Calculated properties

Ir/Rh(111) (single adatom, 1.5% biaxial compression) by transition-state theory on r2SCAN+rVV10 with PBEsol's prefactor (remark: not checked against measurements; functionals disagree on its spin; the slab's magnetism may be an artefact; only a scale, as the barrier is under 3 kT) → k_hop per path along the easiest direction (T = 400 °C) 9.9e+10 s⁻¹
Ru monomer on Co(0001) with a quarter of the first-layer atoms replaced by Ti by transition-state theory on r2SCAN+rVV10 with RPBE's prefactor (remark: not checked against measurements; the added element's arrangement is assumed) → k_hop per path along the easiest direction (T = 25 °C) 250 s⁻¹, k_hop per path along the easiest direction (T = 100 °C) 26000 s⁻¹, k_hop per path along the easiest direction (T = 250 °C) 5e+06 s⁻¹, k_hop per path along the easiest direction (T = 400 °C) 9.4e+07 s⁻¹
a single W adatom on W(110) under 3% of biaxial tension by transition-state theory on r2SCAN+rVV10 (remark: not checked against measurements) → k_hop per path along the easiest direction (T = 25 °C) 1.3e-05 s⁻¹, k_hop per path along the easiest direction (T = 100 °C) 0.035 s⁻¹, k_hop per path along the easiest direction (T = 250 °C) 290 s⁻¹, k_hop per path along the easiest direction (T = 400 °C) 42000 s⁻¹
Ru monomer on Cu(111) with a quarter of the first-layer atoms replaced by Mg by transition-state theory on PBEsol with r2SCAN+rVV10's prefactor (remark: not checked against measurements; functionals disagree on its spin; the added element's arrangement is assumed) → k_hop per path along the easiest direction (T = 25 °C) 0.0053 s⁻¹, k_hop per path along the easiest direction (T = 100 °C) 5.0 s⁻¹, k_hop per path along the easiest direction (T = 250 °C) 12000 s⁻¹, k_hop per path along the easiest direction (T = 400 °C) 920000 s⁻¹
silicon adatom on aluminum (111) by transition-state theory on r2SCAN+rVV10 (remark: this method missed its lab check on barriers; only a scale, as the barrier is under 3 kT) → k_hop per path along the easiest direction (T = 25 °C) 9.5e+11 s⁻¹, k_hop per path along the easiest direction (T = 100 °C) 1.3e+12 s⁻¹, k_hop per path along the easiest direction (T = 250 °C) 1.9e+12 s⁻¹, k_hop per path along the easiest direction (T = 400 °C) 2.3e+12 s⁻¹
a single Cu adatom on one layer of pseudomorphic Ag on Pt(111) by transition-state theory on PBEsol (remark: not checked against measurements; the added element's arrangement is assumed) → k_hop per path along the easiest direction (T = 25 °C) 6.9e+10 s⁻¹
manganese adatom on molybdenum (110) by transition-state theory on RPBE with r2SCAN+rVV10's prefactor (remark: the same calculation in r2SCAN+rVV10 missed its lab check on barriers) → k_hop per path along the easiest direction (T = 25 °C) 1e+08 s⁻¹, k_hop per path along the easiest direction (T = 100 °C) 7.5e+08 s⁻¹, k_hop per path along the easiest direction (T = 250 °C) 7.4e+09 s⁻¹, k_hop per path along the easiest direction (T = 400 °C) 2.6e+10 s⁻¹
single Mo adatom on Pd(1 ML, pseudomorphic)/Ru(0001) by transition-state theory on r2SCAN+rVV10 (remark: not checked against measurements; functionals disagree on its spin; the added element's arrangement is assumed; only a scale, as the barrier is under 3 kT) → k_hop per path along the easiest direction (T = 25 °C) 1.2e+11 s⁻¹, k_hop per path along the easiest direction (T = 100 °C) 1.9e+11 s⁻¹, k_hop per path along the easiest direction (T = 250 °C) 3.3e+11 s⁻¹, k_hop per path along the easiest direction (T = 400 °C) 4.4e+11 s⁻¹